First-principles data

compound, system, method, Hirshfeld charge on N [e]
gaseous NMe2⁺, "singlet, rearranged, cation of: dimethylaminyl radical", ωB97X-D3(BJ), 0.01